InGaZnO4 (R3m) containing 1.4×10²¹ cm⁻³ of Pb_Ga defects (11.1% of Ga sites), Ga/Zn layer-ordered crystal, periodic neutral dopants, pristine r2SCAN cell, no SOC; HSE06 on r2SCAN geometries (remark: not checked against measurements); theoretical average majority-spin Pb s-level energy in the gap above the valence-band edge 2.00 eV; theoretical lower band edge of the majority-spin Pb s defect band within the gap, above EV 1.93 eV; theoretical majority-spin Pb s gap-level top, E − E_VBM 2.08 eV; filling of the majority-spin Pb s level in the gap 100 %; share on Pb of the majority-spin Pb s level in the gap 36 %